Simulation summary

M-YNbO4, P substituting for O (3-fold site), 1 of 16 replaced | GGA-PBEsol (remark: doubtful) | calculated maximum gap around the Fermi energy 0.890 eV; vs experiment: undoped YNbO4 (C2/c): optical gap = 4.1 eV (absorbance spectrum)
alpha-Mg2C3(001), slab thickness = 9.3 Å | HISS | electron affinity χ 2.21 eV
Ba3O(110) [No. 67], slab thickness = 6.0 Å | TM | electronic density of states near the Fermi level (within about 0.2 eV) 1.383 states/eV per atom
Ga6Te4SeS, sheet | HSE06 hybrid DFT (remark: doubtful) | VBM depth below vacuum 5.79 eV
TiNb2(101) [No. 139], slab thickness = 12.4 Å | GGA-PBEsol | electronic density of states near the Fermi level (within about 0.2 eV) 1.236 states/eV per atom
Ta2NbWS8 [P-6m2] | DFT-LDA | electronic density of states near the Fermi level (within about 0.4 eV) 0.506 states/eV per atom
Ni7Zn3(010) [No. 12], slab thickness = 5.4 Å | HSE06 hybrid DFT (remark: doubtful: it includes the strain energy of another functional's geometry) | surface energy 1.35 J/m2
Hf2Sn2PtSe10, As substituting for Se (site 3 of 10) in a sheet, with 5% arsenic | HSE12 | WF 6.08 eV
Hf3N [No. 182], neutral Ne interstitial, 24-atom host supercell, Hf-rich regime | GGA-PBEsol | E_form 4.86 eV
RhPt2Zn [Cmmm], neutral Zn vacancy, 32-atom cell, from the pure elements | r2SCAN+SOC (remark: doubtful: it includes the strain energy of another functional's geometry) | E_form 1.76 eV
Ba2TeH2(101) [No. 139], slab thickness = 12.4 Å | DFT-LDA | VBM depth below vacuum 2.96 eV
Hg2Zn3S4Se(010) [No. 8], slab thickness = 7.9 Å | HISS | calculated lowest direct band-gap energy E_dir 2.847 eV
Ti3Ru2Pt [P4/mmm], (101) surface, 5.9 Å film | HISS | WF 3.53 eV
La4Pd2Ag5 [P-1], neutral Ag vacancy (site 3 of 3), 33-atom cell, from the pure elements | PET-OMat-S (machine-learned potential) | E_form 0.51 eV
Mo3W5Cr [No. 44] | GGA-PBEsol | mean atomic volume 15.1 Å3/atom
W3Mo3Al2 [No. 155], neutral Mo vacancy, relative to the pure elements, supercell of 32 atoms | rev-vdW-DF2 (remark: doubtful: it includes the strain energy of another functional's geometry) | E_form 3.54 eV
Sc5In2AlN8 [No. 21] | r2SCAN meta-GGA | unit-cell parameter a 6.365 Å | b-axis lattice constant 8.964 Å | cell length c 6.370 Å
RuCoGaSi [F-43m] | r2SCAN meta-GGA | electronic density of states near the Fermi level (within about 0.4 eV) 0.440 states/eV per atom
NbPt6Ni2, (100)-oriented film, approximately 11 Å thick, indexed in the ordered unit cell, with Au on the outermost Pt sites | MS-B86bl | WF 4.76 eV
AlO [No. 71] | r2SCAN meta-GGA | incompressibility 111 GPa
CaAgRhH6 [No. 216], neutral H vacancy, 72-atom host supercell | r2SCAN meta-GGA | mean outward relaxation of the nearest neighbours around the defect -0.042 Å | maximum atomic displacement in the host lattice 0.233 Å
Ti3RuPd4 [P4/mmm], (110) surface, 9.0 Å film | BEEF-vdW | WF 4.60 eV
TaPt2 [Immm] | r2SCAN+SOC | enthalpy of formation -0.77 eV/atom
Mg3La3Au2In [P-62m] | GGA-PBEsol | electronic density of states near the Fermi level (within about 0.2 eV) 0.775 states/eV per atom | Hill shear modulus 22.64 GPa | Young's modulus (Voigt–Reuss–Hill average) 60.11 GPa | stiffness matrix element C11 76.39 GPa | stiffness matrix element C12 36.75 GPa | stiffness matrix element C13 54.79 GPa